According to HSE06 on r2SCAN geometries (VASP), He interstitial at the (111) intrinsic stacking fault in Ge (germanium) (Fd-3m, #227) (charge q = 0, vs. its ground-state bulk site) (remark: not checked against measurements) has a site energy at 1.7 Å from the fault center with 6 Ge neighbors of -0.271 eV. According to PBEsol on rescaled r2SCAN geometries (VASP), Sc_Si at the ISF on the (111) plane in SiC (carborundum) (F-43m, #216) (-1 charge state, referenced to the corresponding bulk site on the energetically favored side of the polar fault) (remark: not checked against measurements; uncertain by about 0.01 eV from the potential step across the fault) has a site energy at 0.3 Å from the fault center toward the cation face (hexagonal stacking) of -0.107 eV and a relative energy of the site in a hexagonally stacked layer 2.2 Å from the fault centre towards the anion-terminated face of -0.003 eV. At the HSE06 on r2SCAN geometries (VASP) level, Sb_Si at the ESF on the (111) plane in Si (elemental silicon) (Fd-3m, #227) (defect charge 0, associated carrier present (high-doping regime), vs. its site in the bulk) (remark: not checked against measurements; the cell has little or no gap) shows a relative energy of the site with local cubic stacking at a distance of 1.2 Å from the middle of the fault of 0.002 eV, a segregation energy in a hexagonally stacked layer 2.0 Å from the fault centre of -0.028 eV and a segregation energy in a hexagonally stacked layer 4.3 Å from the fault centre of -0.032 eV. At the PBEsol on rescaled r2SCAN geometries (VASP) level, Ge_Ga at the ESF on the (111) plane in GaAs (gallium(III) arsenide) (F-43m, #216) (+1 charge state, referenced to the corresponding bulk site on the energetically favored side of the polar fault) (remark: not checked against measurements; uncertain by about 0.005 eV from the potential step across the fault) shows an E<sub>site</sub> (cubic stacking, 1.2 Å from the fault midplane toward the anion face) of -0.003 eV, a site energy at 2.0 Å from the fault center toward the cation face (hexagonal stacking) of -0.008 eV and an E<sub>site</sub> at d = 5.3 Å from the fault center (cation-face side, cubic layer) of -0.006 eV.